Calculated properties

Formula, Symmetry, Case, Functional, Remark, Surface energy per unit area [J m-2]
MnFe2Ga3, P4/mmm, (110) surface, DFT (r2SCAN), -, 1.38
NbTa5C4(11-1) surface, C2/m, -, DFT (r2SCAN), -, 2.77
Al8Cu4Ag3RbTe16(101) surface, I-4, -, DFT (r2SCAN), may be polar, 0.37
Hf3Sn, P42/n, (110) surface, r²SCAN+rVV10, -, 1.57
Zr6ZnTe2, P-62m, (11-20) surface, DFT (r2SCAN), -, 1.46
Ir2Co(110) surface, Immm, -, DFT (r2SCAN), -, 2.29
Al5Sr(11-22) surface, P6/mmm, -, r²SCAN+rVV10, -, 0.99
Ga2AlSb3, I-4m2, (100) surface, DFT (r2SCAN), -, 0.60